First-principles data

[GGA-PBEsol] AlF14GaNa4Ni2 (C2/m) (remark: not the ground state): average distance between Al and its 6 nearest neighbours = 1.816 Å
[LDA] AlInN4Sc2 (Pmmm): average distance between Al and its 6 nearest neighbours = 2.110 Å
[GGA-PBEsol] Al2N4ScY (Cmmm): average distance between Al and its 6 nearest neighbours = 2.217 Å
[GGA-PBEsol] AlGa3In2N8Sc2 (C2/m): average distance between Al and its 6 nearest neighbours = 2.093 Å, average distance between Ga and its 6 nearest neighbours = 2.146 Å
[r²SCAN] ordered Sc0.75Al0.25N (P2/c): average distance between Al and its 6 nearest neighbours = 2.141 Å
[GGA-PBE] AlGa2N6Sc2Y (Pmm2): average distance between Al and its 6 nearest neighbours = 2.165 Å
[GGA-PBEsol] Sc4AlInN6 (Cm): average distance between Al and its 6 nearest neighbours = 2.138 Å, average distance between In and its 6 nearest neighbours = 2.309 Å
[r²SCAN] YSc2AlN4 (Pmm2): average distance between Al and its 6 nearest neighbours = 2.220 Å
[GGA-PBEsol] Al2N7Sc4Y (Cm): average distance between Al and its 6 nearest neighbours = 2.161 Å
[GGA-PBE] Al2F10FeMn (C2/m): average distance between Al and its 6 nearest neighbours = 1.822 Å
[r²SCAN] ordered Sc0.6Al0.4N (C2/m): average distance between Al and its 6 nearest neighbours = 2.131 Å
[GGA-PBE] Y2Sc3AlN6 (Pmmm): average distance between Al and its 6 nearest neighbours = 2.266 Å
[GGA-PBE] Fe2AlGaF10 (C2/m): average distance between Al and its 6 nearest neighbours = 1.823 Å
[GGA-PBEsol] AlIn7O12 (P1): average distance between Al and its 6 nearest neighbours = 1.977 Å
[GGA-PBEsol] AlInN5Sc3 (Imm2): average distance between Al and its 6 nearest neighbours = 2.159 Å
[GGA-PBEsol] Al2N5Sc2Y (Immm): average distance between Al and its 6 nearest neighbours = 2.188 Å
[GGA-PBEsol] AlGa3In2N10Sc4 (Cm): average distance between Al and its 6 nearest neighbours = 2.112 Å, average distance between Ga and its 6 nearest neighbours = 2.150 Å
[r²SCAN] AlIn2GaTe3Se (Immm): average distance between Al and its 6 nearest neighbours = 2.951 Å
[GGA-PBE] AlInN3Sc (P21/m): average distance between Al and its 6 nearest neighbours = 2.135 Å